Q: What does PBE+D3(BJ) give for In2TeSe in R3m?
A: The formation energy is -0.36 eV/atom.

Task: estimate the GGA-PBE result for Hf2ZrNbO8 in P-42m.
Answer: density 8.271 g/cm³, mean distance to the nearest neighbour 2.044 Å, lattice constant a 5.089 Å, lattice constant c 5.186 Å and mean distance from the Nb site to its 4 nearest neighbours 1.986 Å

Q: What does GFN1-xTB (tight binding) give for PbSi5C3Ge3 in P3m1?
A: The elastic constant C33 is 219.1 GPa and the elastic constant C44 is 31.29 GPa.

Q: What does PET-OMAD-S (machine-learned potential) give for InBSb2 in P3m1?
A: The elastic constant C44 is 23.70 GPa, the Poisson's ratio (Hill average) is 0.328, the Vickers hardness (empirical estimate) is 3.277 GPa, the longitudinal speed of sound in a polycrystal is 3.723 km/s, the transverse speed of sound in a polycrystal is 1.883 km/s and the elastic Debye temperature is 214.8 K.

Q: What does PBE+D2 give for InGaSe2 in R3m?
A: The electron effective mass is 0.07 m_e.

Q: What does r²SCAN give for LaLuSc2O6 in Pm?
A: The formation energy is -3.72 eV/atom.

Q: What does PET-OMat-S (machine-learned potential) give for LiTl2Bi3Se6 in C2/m ((010) plane strained biaxially by -0.75%)?
A: The energy relative to the unstrained cell is 0.640 meV/atom and the mean in-plane stress, positive in tension is -0.483 GPa.

Task: estimate the LDA result for K2TaBiO6 in P4/mmm.
Answer: volume 13.5 Å³/atom

Task: estimate the GGA-PBEsol result for cadmium antimonide in P4/mmm.
Answer: density of states within about 0.2 eV of the Fermi level 0.469 states/eV per atom

Task: estimate the vdW-DF-cx result for LuPtSn2 in P4/mmm.
Answer: density of states within about 0.2 eV of the Fermi level 0.460 states/eV per atom and mean Fermi velocity 6.965 10⁵ m/s

Task: estimate the SevenNet-0 (machine-learned potential) result for TaWCr2P4 in Amm2 (at 9 GPa) (remark: doubtful: it relaxed to a cell whose proportions differ from the given one's by over 8%).
Answer: volume 13.1 Å³/atom

Task: estimate the GGA-PBEsol result for GaAlN2 in Cm (under uniaxial strain of +1% in the [010] direction).
Answer: hole mass (harmonic mean over directions) 0.601 m_e, energy relative to the unstrained cell 0.983 meV/atom and uniaxial stress, positive in tension 2.981 GPa

Task: estimate the r²SCAN result for MnSbSe2I in C2/m (ferromagnetic (001) planes stacked antiferromagnetically).
Answer: calculated band gap 1.02 eV

Q: What does HSE06@PBE give for CsInSe3 in P2_1/c (cell parameters taken from CsInTe3)?
A: The calculated smallest direct gap is 2.422 eV.

Q: What does PET-MAD-S 1.6 (machine-learned potential) give for TiWN2 in P-6m2 (P-6m2 ordering, 25% unlike pairs)?
A: The energy relative to the P-6m2 order with 8% unlike pairs is -147.0 meV/atom.

Q: What does GW (G0W0 from LDA) give for SnSiO4 in Cmmm (uniaxial [100] strain of +1%, laterally clamped)?
A: The calculated smallest direct gap is 3.671 eV.